Simulation summary

## am-In2O3, In atom (with a share of the trapped electrons; neighbours O at 2.09, 2.21, 2.30 and 2.38 Å; nearest metal In at 3.06 Å; 1.84 Å from the defect) at an O vacancy with one H 2.8 Å away (charge -1; as H on metal; the missing O was bonded to 4 In; the metals nearest to the vacant site are In at 1.8 Å, In at 2.1 Å, In at 2.1 Å, In at 2.6 Å and In at 3.7 Å)
LAK ΔSCF on r2SCAN geometries results
remark: not checked against measurements; a learned potential made the glass; it may ionize in a larger cell; metals trap two of the electrons, and in HSE06 such forms are almost never as stable as charge +1; without the cell's charged background, about 0.2 eV higher per unit of positive charge
core-level In 3d binding-energy shift (relative to its element's mean in the defect-free film): -0.36 eV

## theta-Al2O3 (C2/m), N on O's site next to N on O's site, in its lowest form at each charge
DD-r2SCAN results
remark: not checked against measurements
relaxation volume (charge 0): 3.8 Å³
slope of the formation energy with tensile biaxial strain in the (001) plane (charge 0): -252 meV/%
slope of the formation energy with tensile strain under uniaxial stress along [100] (charge 0): -128 meV/%

## gallium zinc oxide (amorphous, 5 Ga per 1 Zn), Ga atom (bonded to 5 O; 2.75 Å from the defect) at interstitial H (charge +1; as a hydroxyl; nearest metals Ga at 2.4 Å, Zn at 2.5 Å, Zn at 2.5 Å, Ga at 2.6 Å and Ga at 2.8 Å)
HSE06 on r2SCAN geometries results
remark: such values missed their lab check; a learned potential made the glass
quadrupole coupling C_Q of ⁷¹Ga: 24.0 MHz

## gallium zinc oxide (amorphous, 2 Ga per 1 Zn), O atom (bonded to 2 Ga and 1 Zn; 3.07 Å from the defect) at an O vacancy holding one H (charge +1; as H on metal; the missing O was bonded to 2 Ga and 1 Zn; nearest metals Zn at 1.7 Å, Ga at 1.8 Å, Ga at 3.1 Å, Ga at 3.3 Å and Ga at 3.3 Å)
HSE06 on r2SCAN geometries results
remark: such values missed their lab check; a learned potential made the glass
quadrupole coupling C_Q of ¹⁷O: 4.33 MHz

## Sr:Hf0.25Zr0.75O2 in the antipolar Pbca phase, 6.25 cation% Sr, with compensating V_O on 3.12% of O sites, relaxed lattice parameters and positions (zero stress), one Zr23Hf7Sr2O62 SQS, no configurational averaging
DFT-LDA results
remark: not checked against measurements
shortest edge of the pseudocubic cell: 4.978 Å
middle edge of the pseudocubic cell: 5.073 Å
longest edge of the pseudocubic cell: 5.229 Å

## amorphous indium titanium oxide (In:Ti = 5:1 in atomic ratio) with interstitial hydrogen, independent structural model 2 with 155 atoms
HSE06 (relaxed in HSE06) results
remark: a learned potential made the glass; the activation energy is too high, to judge by measurements on In-Ga-Zn oxides
long-range migration barrier from the deepest site (charge +1): 1.59 eV

## the reaction AlI3* → AlI2* + I* on Al-terminated θ-CuAl2(001) precovered with 2.2 hfac per nm², 1.83 nm² cell, hfac: hexafluoroacetylacetonate
rev-vdW-DF2 results
remark: the layer has a lower arrangement that the search missed; the surface itself rearranges; the layer rearranges into a lower form than its reference; the search may have missed a lower arrangement of the layer; the barrier may be too low, as DFT didn't follow the whole path
Al-I distance in the transition state (breaking bond): 3.07 Å
magnitude of the transition state's imaginary frequency (rigid slab): 41 cm-1
net Bader charge on the adsorbate in the transition state: -0.91 e
zero-point correction to the forward barrier: -0.03 eV

## alpha-CaF2, hydrogen interstitial adjacent to a sodium-on-calcium substitution (H_i–Na_Ca), charge 0, C2v symmetry, atom: the defect's H, with 2 F, 1 Na and 1 Ca as neighbours
r2SCAN meta-GGA results
single-atom (Einstein) wavenumber (stiffest axis, with all other atoms held): 1564 cm-1
single-atom (Einstein) wavenumber (middle axis, with all other atoms held): 1510 cm-1
single-atom (Einstein) wavenumber (softest axis, with all other atoms held): 1063 cm-1

## amorphous InGaZnO_x (In/Ga/Zn molar ratio 2/1/3), random atom, no defects introduced
LAK ΔSCF on r2SCAN geometries results
remark: not checked against measurements; a learned potential made the glass
core-level In 3d binding-energy shift (relative to its element's mean in the defect-free film, mean over 14 sites): -0.05 eV
core-level In 3d binding-energy shift (relative to its element's mean in the defect-free film, lowest of 14 sites): -0.71 eV
core-level In 3d binding-energy shift (relative to its element's mean in the defect-free film, highest of 14 sites): 0.31 eV
scatter (1σ) of the core-level In 3d binding-energy shift (over 14 sites): 0.29 eV
core-level In 3d binding-energy shift (relative to its element's mean in the defect-free film, mean over the 4 sites where it's bonded to 5 O): 0.08 eV
core-level In 3d binding-energy shift (relative to its element's mean in the defect-free film, mean over the 9 sites where it's bonded to 6 O): -0.09 eV

## Ni(CH2CHCH2)2 on the Ni-terminated (100) surface of δ-Ni2Si (axes b < a < c) bearing 13.4 Si atoms per nm², cell cross-section 1.05 nm^2
optB88-vdW//rev-vdW-DF2 results
remark: the same calculation in rev-vdW-DF2 missed its lab check on clean surfaces; the surface itself rearranges
adsorption energy (negative if bound): -2.85 eV

## w-AlN, antimony-on-nitrogen substitution (Sb_N), spin magnetic moments of 1 and 0 μB in charge states +5 and +4, respectively, metastable in charge state +4
r2SCAN meta-GGA results
remark: one charge is never the lowest (negative U); the spin is unsure; an unsure charge correction; such energies were too low in their lab check
vertical emission energy if radiative (electron capture at charge +5): 3.47 eV
vertical photoionization energy (hole release from charge +5): 1.43 eV

## Ru(0001), with a quarter layer of O in hcp hollows (2×2), band of the symmetric C-H stretch of CH3 bonded to N (6 modes per cell) at the reacting site after the step Ti(NMe2)4 → Ti(NMe2)3* + NMe2*, supercell cross-section 1.0 nm²
rev-vdW-DF2 results
remark: such values missed their lab check in r2SCAN+rVV10; the product may have lower forms
harmonic wavenumber (intensity-weighted mean): 2849 cm-1

## pre-reaction complex of the gas-phase oxidative addition Mo(C6H6)(CO)2 + CH3CH2I → Mo(C2H5)(C6H6)I(CO)2, spin-zero state
ωB97X-D3(BJ) results
entropy at 298 K and 1 bar relative to the separated reactants: -172.1 J/(mol K)
total Hirshfeld charge on the first reactant's atoms: -0.18 e

## IrF6 on the Al/Ir-terminated (110) surface of IrAl at an initial CH3CH(CH2)CH3 coverage of 2.9 nm⁻², cell cross-section 1.02 nm^2
optB88-vdW//rev-vdW-DF2 results
remark: the same calculation in rev-vdW-DF2 missed its lab check on clean surfaces
adsorption energy (negative if bound): -5.71 eV

## C1 N1 Ti2 (I41/amd), interstitial gold diffusion, atomically ordered alloy
RPBE on r2SCAN geometries results
remark: not checked against measurements
migration barrier (along [100]): 2.30 eV
migration barrier (in all three dimensions): 2.38 eV
solution energy at the highest saddle (against bulk Au): 12.05 eV
energy of the true interstitial above the lowest form, where it takes a host atom's site: 1.69 eV
migration barrier as a true interstitial, never resting on a host atom's site: 0.69 eV

## a 6-atom In cluster on bare β-Si3N4(0001), lowest form found, unreacted with the surface
HSE06+D3(BJ)//r2SCAN+rVV10 results
remark: the same calculation in r2SCAN+rVV10 missed its lab check; the surface is metastable, as it has a lower form
binding energy per atom against isolated adatoms (positive if bound): 0.46 eV
binding energy per atom against free atoms (positive if bound): 3.53 eV
energy to split into adsorbed clusters of 4 and 2 atoms: 0.98 eV

## C1 Si1 (P63mc), F interstitial at the C-core 30° basal Shockley partial dislocation, 4H polytype, Burgers vector 1/3⟨1-100⟩, line along ⟨11-20⟩, glide plane (0001), core structure: glide set, with its core atoms paired along the line, one defect per 12.3 Å of line
r2SCAN meta-GGA results
remark: not checked against measurements
transition level above the bulk valence band (0/-1, at the core): 0.51 eV
transition level above the bulk valence band (+1/-1, in the bulk): 0.52 eV

## lone niobium atom on a free-standing one-layer 1H-MoTe2 membrane with one missing Te atom in the top face
HSE06+rVV10 on r2SCAN+rVV10 geometries results
remark: not checked against measurements; the top is a crossing of two electronic states; from below, a trap on the path costs more to leave; assumes that the spin changes freely; leaving the opening costs more
barrier to pass through the sheet from where it lands (from above): 3.34 eV

## decomposition of surface-bound H2 to 2 surface-bound hydrogen atoms on Ir(211) already carrying 9.1 H per nm², cell cross-section 1.09 nm^2
r2SCAN+rVV10//rev-vdW-DF2 results
remark: the same calculation in rev-vdW-DF2 missed its lab check on clean surfaces' barriers; a stray imaginary mode, so a lower structure may lie near; the saddle is mainly another motion than the bond's breaking
activation barrier from the adsorbed reactant: 0.04 eV
reverse activation barrier from the separately adsorbed products: 1.14 eV
energy of the transition state relative to the gas-phase reactant: -0.03 eV

## O vacancy near the amorphous SiO2/β-Ga2O3(010) interface, layer: amorphous SiO2, distance from interface 1: 0.4 Å, bonded atoms: 2 Ga + 1 Si
HSE06 hybrid DFT results
remark: one site in one model; shallow levels aren't counted
stable charge with the Fermi level at the VBM of β-Ga2O3: 2 e
stable charge with the Fermi level at the CBM of β-Ga2O3: 0.00 e

## perovskite phase of NaTaO3, (111) epilayer with +2% biaxial strain, sp. gr. P21/c, pseudocubic a ≤ b ≤ c
r2SCAN+rVV10 results
remark: not checked against measurements
lattice constant a: 3.897 Å
lattice constant b: 3.897 Å
lattice constant c: 3.909 Å
volume per formula unit: 59.32 Å³
mean bond angle at the anions that join octahedra: 157.8 degrees
largest deviation of a cell angle from 90°: 1.4 degrees

## monoclinic HfO2, oxygen-site vacancy adjacent to a tungsten-on-hafnium substitution (V_O–W_Hf), O site surrounded by 4 Hf atoms averaging 2.20 Å away, m_tot(q = +1) = 1 μB, m_tot(q = 0) = 2 μB
HSE06 hybrid DFT results
remark: such barriers missed their lab check, and real ones can be far lower
classical capture barrier from the configuration-coordinate curves (electron capture at charge +1): 0.40 eV
Marcus capture barrier (electron capture at charge +1): 0.38 eV

## gaseous Hf(OMe)4(NCMe), name: (acetonitrile)tetramethoxohafnium
binary-encounter-Bethe (BEB) theory on Hartree-Fock orbitals with an ωB97M-V threshold results
remark: not checked against measurements
total electron-impact ionization cross section at 10 eV: 0.344 Å²
total electron-impact ionization cross section at 12 eV: 1.28 Å²
total electron-impact ionization cross section at 15 eV: 3.51 Å²

## indium gallium oxide (amorphous, 1 In per 5 Ga), O atom (bonded to 1 In and 2 Ga; 3.28 Å from the defect) at an O vacancy (charge +2; the missing O was bonded to 3 Ga; nearest metals Ga at 1.4 Å, Ga at 2.2 Å, Ga at 2.4 Å, Ga at 3.4 Å and Ga at 3.5 Å)
r2SCAN meta-GGA results
remark: not checked against measurements; a learned potential made the glass; the structure isn't a minimum in HSE06; includes a lasting rearrangement of the glass; without the cell's charged background, about 0.2 eV higher per unit of positive charge; with the core hole its sign may differ
initial-state O 1s binding-energy shift (relative to its element's mean in the defect-free film): -0.08 eV
initial-state O 1s binding-energy shift (relative to the same atom without the defect): -0.11 eV

## the gas-phase dissociative ionization e⁻ + CuCl(PF3) → CuCl + PF3⁺ + 2 e⁻
CCSD(T)//ωB97X-D3(BJ) results
remark: not checked against measurements
thermochemical threshold energy at 0 K: 13.08 eV

## the aqueous cleavage of the Ge-O bond of Ge(OH)3-OSiH3 (a cluster model of SiGe's oxide) by acid hydrolysis with H3O⁺, 4 further explicit waters, etchant at 1 mol/L, associative path
LC-ωPBE-D3(BJ)/SMD//B3LYP-D4 results
remark: this method missed its lab check; the change with temperature is unreliable; probably too high, as the hydronium must stay beside the bond
log10 of the Eyring rate per bond in s⁻¹ (80 °C, 1 mol/L of etchant): 2.5
log10 of the Eyring rate per bond in s⁻¹ (160 °C, 1 mol/L of etchant): 2.3

## amorphous In-Ga-Zn oxide (In:Ga:Zn = 5:1:6), O atom (bonded to 4 In; 2.81 Å from the defect) at an O vacancy with one H 3.7 Å away (charge -1; as H on metal; the missing O was bonded to 2 In and 2 Zn; the metals nearest to the vacant site are Zn at 1.8 Å, In at 2.0 Å, Zn at 2.3 Å, In at 2.7 Å and In at 3.4 Å)
r2SCAN meta-GGA results
remark: not checked against measurements; a learned potential made the glass; it may ionize in a larger cell; metals trap two of the electrons, and in HSE06 such forms are almost never as stable as charge +1; without the cell's charged background, about 0.2 eV higher per unit of positive charge; with the core hole its sign may differ
initial-state O 1s binding-energy shift (relative to its element's mean in the defect-free film): -0.23 eV
initial-state O 1s binding-energy shift (relative to the same atom without the defect): -0.20 eV

## unsupported 6-cation-layer ZrO2 (111) slab cleaved from the monoclinic P21/c phase, no adsorbates, 1 Si_Zr per 49 Å² supercell, dopants in the second cation plane
one-shot HSE06 on r2SCAN+rVV10 orbitals and geometries results
remark: the same calculation in r2SCAN+rVV10 missed its lab check
segregation energy from the film's middle (negative if favorable): -0.616 eV per Si

## bare Mo(110), ordered monolayer of the carboxylic acid C8H8O2 (R-COOH → RCOO* + ½ H2, R = benzyl), 4.77 molecules per nm², 2 per cell
BEEF-vdW on rev-vdW-DF2 geometries results
remark: this kind of calculation missed its lab check; such changes were mostly too negative; a carboxylate has bent over, and binds through its carbon too
change in work function on coating: -0.53 eV

## α-cristobalite SiO2(101) surface with 4.9 single silanol groups/nm², reaction Zr-O-H* + ZrCl4 → Zr-O-ZrCl3* + HCl (next cycle's ligand exchange; following O-H* + ZrCl4 → O-ZrCl3* + HCl and then O-ZrCl3* + H2O → O-ZrCl2(OH)* + HCl and then O-ZrCl2(OH)* + H2O → O-ZrCl(OH)2* + HCl and then O-ZrCl(OH)2* + H2O → O-Zr(OH)3* + HCl; the grafted Zr is bonded to one O and one OH of the surface), slab area 1.63 nm² per cell
HSE06-D3(BJ)//r2SCAN+rVV10 results
lowest unoccupied level of the slab (after the step, with any gaseous product gone, relative to vacuum): -2.73 eV

## transition state in the aqueous oxidation of the Si-H bond of SiH(CH3)2-H (a cluster model of hydrogen-rich SiC or SiCO) by HO2⁻, 3 further explicit waters, etchant at 1 mol/L, one-step oxidation; at this point: Si-O forms, H-O forms, Si-H breaks, O-O breaks and H transfer
ωB97M-V/SMD//B3LYP-D4 results
Si-H Wiberg bond order (bond to the leaving group): 0.50
intrinsic atomic orbital charge on the central Si: 1.21 e
intrinsic atomic orbital charge on the leaving H: -0.24 e
Si-O Wiberg bond order (forming bond): 0.59

## a single Y adatom on bare tetragonal W2N(001), of the β-Mo2N type
RPBE results
remark: the same calculation in r2SCAN+rVV10 missed its lab check on metal adatoms; the surface is metastable, as it has a lower form
adsorption energy from the free atom (negative if bound): -4.218 eV